Calculated properties

According to LAK on r2SCAN geometries, ZnO:Mo (P6₃mc) with [Mo] = 5.9×10²⁰ cm⁻³ (1.39% of Zn sites) (neutral impurities periodically arranged on sites of 3m symmetry, undoped crystal's r2SCAN cell dimensions, no spin-orbit interaction) (remark: the same calculation in HSE06 missed its lab check) has a ΔE$_{BM}$ (pristine host, rigid-band model, equal electron density) of 1.319 eV, an optical effective mass m*$_{opt}$ from rigidly filling the undoped host's conduction band with as many electrons of 0.469 m_0 and a bare plasma energy for the same number of electrons in the rigid bands of the undoped host of 1.86 eV.
At the DFT-r2SCAN level, InN:C (P6₃mc) with [C] = 4.5×10²⁰ cm⁻³ (1.39% of In sites) (periodic array of neutral dopants, undoped r2SCAN lattice, site symmetry m, no SOC) (remark: the same calculation in HSE06 missed its lab check) shows a ΔE$_{BM}$ (pristine host, rigid-band model, equal electron density) of 1.357 eV, an optical effective mass m*$_{opt}$ from rigidly filling the undoped host's conduction band with as many electrons of 0.334 m_0 and a bare plasma energy for the same number of electrons in the rigid bands of the undoped host of 1.36 eV.
At the LAK on r2SCAN geometries level, In-site-doped InSb (F-43m) with 4.5×10²⁰ Zn atoms per cm³ (3.12% of that sublattice) (ordered doping with neutral centers, lattice parameters constrained to undoped r2SCAN+rVV10 values, excluding spin-orbit coupling) (remark: the same calculation in HSE06 missed its lab check) shows an upward shift of the absorption onset energy of 0.389 eV, a hole optical effective mass of 0.383 m_0 and an unscreened plasma frequency of 1.27 eV.
According to HSE06 on r2SCAN geometries, Si-substituted GaAlAs$_{2}$ (P-4m2, 6.25% of Al atoms replaced, dopant density 6.8×10²⁰ cm⁻³) (ordered alloy supercell, periodic charge-neutral doping, pristine r2SCAN lattice constants, SOC not included) (remark: this method missed its lab check) has a ΔE$_{BM}$ (pristine host, rigid-band model, equal electron density) of 0.358 eV, an optical effective mass m*$_{opt}$ from rigidly filling the undoped host's conduction band with as many electrons of 0.325 m_0 and a bare plasma energy for the same number of electrons in the rigid bands of the undoped host of 1.70 eV.
At the DFT-r2SCAN level, ZnTe (F-43m) with 6.25% of the Zn atoms replaced by Li (1.1×10²¹ cm⁻³) (ordered doping with neutral centers, lattice parameters constrained to undoped r2SCAN+rVV10 values, excluding spin-orbit coupling) (remark: the same calculation in HSE06 missed its lab check) shows a ΔE$_{BM}$ (pristine host, rigid-band model, equal hole density) of 0.454 eV, an optical m* (undoped host, RBA, same hole density p) of 0.543 m_0 and an unscreened plasma energy E$_{p}$ for an equal density of holes in the frozen band structure of the undoped crystal of 1.68 eV.
According to LAK on r2SCAN geometries, Te-site-doped ZnTe (F-43m) with 2.8×10²⁰ I atoms per cm³ (1.56% of that sublattice) (ordered doping with neutral centers, lattice parameters constrained to undoped r2SCAN+rVV10 values, excluding spin-orbit coupling) (remark: the same calculation in HSE06 missed its lab check; the sampled k-points may miss some valleys) has an absorption-edge blueshift for the pristine host with as many added electrons and a uniform compensating background of 0.432 eV, an optical effective mass of the undoped host with the same number of electrons added in a jellium background of 0.234 m_0 and a bare free-carrier plasmon energy of the impurity-free host with the same number of added electrons in jellium of 1.28 eV.
At the DFT-r2SCAN level, Cd-doped Ge (Fd-3m, 6.8×10²⁰ cm⁻³, 1.56 at.% substitutional Cd) (neutral dopants in a periodic supercell, undoped r2SCAN lattice parameters, without SOC, CBM taken at L) (remark: the same calculation in HSE06 missed its lab check) shows a ΔE$_{BM}$ (pristine host, rigid-band model, equal hole density) of 0.923 eV, an optical m* (undoped host, RBA, same hole density p) of 0.316 m_0 and an unscreened plasma energy E$_{p}$ for an equal density of holes in the frozen band structure of the undoped crystal of 2.44 eV.
At the LAK on r2SCAN geometries level, GaAlAs2 (P-4m2) with Te on 3.12% of the As sites (6.8×10²⁰ cm⁻³) (ordered alloy, periodic array of neutral dopants, at the undoped r2SCAN lattice, no spin-orbit coupling) (remark: the same calculation in HSE06 missed its lab check) shows a ΔE$_{BM}$ (pristine host, rigid-band model, equal electron density) of 0.254 eV, an optical effective mass m*$_{opt}$ from rigidly filling the undoped host's conduction band with as many electrons of 0.354 m_0 and a bare plasma energy for the same number of electrons in the rigid bands of the undoped host of 1.63 eV.